Computed values

[PBEsol] Li (001) surface (Fm-3m, no. 225), 12.9 Å film: E_surf = 0.5 J/m^2
[r2SCAN] Ti3O5 (001) surface (Cmcm, no. 63), 14.9 Å film (remark: doubtful: it includes the strain energy of another functional's geometry): E_surf = 1.4 J/m^2